Simulation summary

Formula, Functional, Remark, Result
dissociation of adsorbed AlH2Cl into adsorbed AlHCl and H on Mo(110), r2SCAN+rVV10//rev-vdW-DF2, the same calculation in rev-vdW-DF2 missed its lab check, reaction barrier measured from the adsorbed reactant 0.02 eV; energy of the activated complex relative to the reactant in the gas phase -3.43 eV
dissociation of adsorbed CCN into adsorbed C2 and N on Ru(10-15), RPBE//rev-vdW-DF2, -, reaction barrier measured from the adsorbed reactant 1.52 eV